1. P migration along a Σ3 [11̄0](112) symmetric tilt boundary of bcc-Mo: DFT-r2SCAN (remark: this method missed its lab check) relative stability of substitutional P (energy above the lowest-energy P state there) 0.00 eV, energy of the P_Mo–v_Mo pair above the most favourable P configuration there 2.33 eV, energy of interstitial or interstitialcy P above the most favourable P configuration there 1.91 eV